Task: estimate the non-spin-polarized r2SCAN+rVV10//rev-vdW-DF2 result for the dissociation of adsorbed HF into adsorbed F and H on Mo(111) (remark: the same calculation in rev-vdW-DF2 missed its lab check; these minima needn't be the lowest).
Answer: forward barrier from the local minimum just before the transition state 0.113 eV and reverse barrier from the local minimum just after the transition state 1.581 eV

Q: What does non-spin-polarized r2SCAN+rVV10//rev-vdW-DF2 give for scission of a ring bond in cyclo[CCCHCHCHCH]*, yielding CCHCHCHCHC*, on Ru(10-15) (remark: the same calculation in rev-vdW-DF2 missed its lab check; these minima needn't be the lowest)?
A: The forward barrier from the local minimum just before the transition state is 0.538 eV and the reverse barrier from the local minimum just after the transition state is 1.291 eV.

Q: What does non-spin-polarized r2SCAN+rVV10//rev-vdW-DF2 in VASP give for CH3NCH2* dissociation to CH2NCH2* + H* at the (111) surface of copper (remark: the same calculation in rev-vdW-DF2 missed its lab check; these minima needn't be the lowest)?
A: The forward barrier from the local minimum just before the transition state is 0.977 eV and the reverse barrier from the local minimum just after the transition state is 0.549 eV.

Q: What does non-spin-polarized r2SCAN+rVV10//rev-vdW-DF2 give for the CH2CH(O)CHCH* + O* → CH2CH(O)CHC* + OH* step on the (111) surface of Ir (remark: the same calculation in rev-vdW-DF2 missed its lab check; these minima needn't be the lowest)?
A: The forward barrier from the local minimum just before the transition state is 1.165 eV and the reverse barrier from the local minimum just after the transition state is 1.011 eV.

Task: estimate the non-spin-polarized r2SCAN+rVV10//rev-vdW-DF2 result for the reaction CH3C(C)CH* → CH3C(C)C* + H* on Rh(111) (remark: the same calculation in rev-vdW-DF2 missed its lab check; these minima needn't be the lowest).
Answer: forward barrier from the local minimum just before the transition state 0.719 eV and reverse barrier from the local minimum just after the transition state 0.611 eV